Calculated properties

Q: What does LAK on r2SCAN geometries give for a Ga atom (bonded to 4 O; 3.16 Å from the defect) at an O vacancy (charge +2; the missing O was bonded to 1 In, 1 Ga and 1 Zn; nearest metals Ga at 2.3 Å, In at 2.5 Å, Zn at 2.7 Å, Ga at 2.7 Å and Ga at 3.2 Å) in amorphous InGaZnO$_{4}$ (remark: such values missed their lab check; a learned potential made the glass)?
A: The C_Q(⁷¹Ga) is -20.2 MHz.